Computed values

With r²SCAN+rVV10, we obtain for SrAl2Te4 (space group I422) (remark: without LO-TO splitting) a highest optical phonon frequency at Γ of 354 cm-1.